Simulation summary

Task: estimate the r2SCAN+D3(BJ)-ATM+SOC result for In4NSb2As (space group Pm).
Answer: average volume per atom 27.1 Å3/atom